First-principles data

AM05 gives SrMg₉Y₂ [R3̄m] a near-Fermi-level density of states (DOS, window half-width ≈ 0.4 eV) of 0.857 states/eV per atom.
GGA-PBEsol gives Co_V in B2 VRu [Pm3̄m] (1 out of 16) a near-Fermi-level density of states (DOS, window half-width ≈ 0.4 eV) of 1.314 states/eV per atom, a degree of spin polarisation around E_F of -7.74 %, a net spin magnetization integrated over the cell of 0.296 μ_B and a maximum site-projected spin moment of 1.145 μ_B.
GGA-PBEsol predicts that v_Y× (4-fold site) in Y₃Zn [P4/mmm] (32-atom host supercell) has a near-Fermi-level density of states (DOS, window half-width ≈ 0.4 eV) of 1.251 states/eV per atom.
BLYP gives Bi_Sc (next to 3 Ge, 10 Sc and 2 Te) in Sc₁₀Ge₃Te₃ [P6̄2m] (1 out of 20) a near-Fermi-level density of states (DOS, window half-width ≈ 0.4 eV) of 0.841 states/eV per atom.
TM gives v_Pd× in La₂PdSi₃ [Fmmm] (24-atom host supercell) a near-Fermi-level density of states (DOS, window half-width ≈ 0.4 eV) of 0.479 states/eV per atom.
HSE predicts that Re substituting for Nb in cubic perovskite BaNbO3 [Pm-3m] (1 in 8) (remark: doubtful) has a near-Fermi-level density of states (DOS, window half-width ≈ 0.4 eV) of 0.151 states/eV per atom.
GGA-PBEsol gives Co_Ir in RuIr₃ [P6₃/mmc] (1 out of 18) a near-Fermi-level density of states (DOS, window half-width ≈ 0.4 eV) of 1.097 states/eV per atom, a degree of spin polarisation around E_F of 0.91 %, a net spin magnetization integrated over the cell of 1.929 μ_B and a maximum site-projected spin moment of 1.385 μ_B.
LDA predicts that Ba_Ca× (next to 4 Ba, 6 Ca and 2 Sr) in Ba₃Sr₃Ca₈ [P1̄] (28-atom host supercell) has a near-Fermi-level density of states (DOS, window half-width ≈ 0.4 eV) of 1.401 states/eV per atom.
LDA predicts that Au_Y in YB₆ [Pm3̄m] (1 out of 4) has a near-Fermi-level density of states (DOS, window half-width ≈ 0.4 eV) of 0.123 states/eV per atom.
r2SCAN+SOC gives TaTi₇N₄ [Imma] (middle pair) a near-Fermi-level density of states (DOS, window half-width ≈ 0.4 eV) of 0.453 states/eV per atom.
MS-B86bl predicts that HfZrTi₂Pd₂ [I4/mmm] has a near-Fermi-level density of states (DOS, window half-width ≈ 0.4 eV) of 0.730 states/eV per atom.
r2SCAN+SOC gives a neutral F interstitial in In2AlN2As [Imm2] (30-atom cell) a near-Fermi-level density of states (DOS, window half-width ≈ 0.4 eV) of 0.086 states/eV per atom.
r²SCAN gives Ti_Nb× (site 1 of 2) in HfNb₂TiO₈ [Pmm2] (24-atom host supercell) a near-Fermi-level density of states (DOS, window half-width ≈ 0.4 eV) of 0.197 states/eV per atom.
HSE gives TaWMo₂N₄ [C2] a near-Fermi-level density of states (DOS, window half-width ≈ 0.4 eV) of 0.423 states/eV per atom.
r²SCAN gives Ti₂MoRh₉ [P4/mmm] a near-Fermi-level density of states (DOS, window half-width ≈ 0.4 eV) of 0.663 states/eV per atom.
mBEEF predicts that Sn_Al in H-phase Ti₂AlC (12.5% Sn-doped) has a near-Fermi-level density of states (DOS, window half-width ≈ 0.4 eV) of 0.365 states/eV per atom.
HSE predicts that Cd_Ga in NaCl-type GaTe (1 out of 16) has a near-Fermi-level density of states (DOS, window half-width ≈ 0.4 eV) of 0.337 states/eV per atom.
WC predicts that Lu_Cd in monteponite (CdO) (1 out of 16) has a near-Fermi-level density of states (DOS, window half-width ≈ 0.4 eV) of 0.040 states/eV per atom.
HSE predicts that TiCu₅Ag₃ [Imm2] has a near-Fermi-level density of states (DOS, window half-width ≈ 0.4 eV) of 0.503 states/eV per atom.
optPBE-vdW gives Li substituting for Si in Nb5Si3 [P63/mcm] (1 in 12) a near-Fermi-level density of states (DOS, window half-width ≈ 0.4 eV) of 0.673 states/eV per atom.
r²SCAN predicts that Pd_Y (15-fold site) in Mn5Si3-type Y₅Si₃ (1 out of 20) has a near-Fermi-level density of states (DOS, window half-width ≈ 0.4 eV) of 0.577 states/eV per atom.
GGA-PBEsol predicts that Ti₂MoCo [P4/mmm] has a near-Fermi-level density of states (DOS, window half-width ≈ 0.4 eV) of 0.861 states/eV per atom, a degree of spin polarisation around E_F of 0.53 % and a maximum site-projected spin moment of 0.131 μ_B.
GGA-PBEsol gives a neutral Ni vacancy (next to 4 Fe, 4 Ni, 2 Pd and 2 Pt) in Fe3Pt4PdNi4 [Pm] (24-atom cell) a near-Fermi-level density of states (DOS, window half-width ≈ 0.4 eV) of 0.949 states/eV per atom, a degree of spin polarisation around E_F of -48.37 %, a net spin magnetization integrated over the cell of 26.95 μ_B and a maximum site-projected spin moment of 3.172 μ_B.
revTPSS gives v_Pt× in Zr₂PtGe₂ [P4/mbm] (30-atom host supercell) (remark: doubtful: the average over energy may be far from the value at the Fermi level itself, and can even change the other way) a near-Fermi-level density of states (DOS, window half-width ≈ 0.4 eV) of 0.524 states/eV per atom.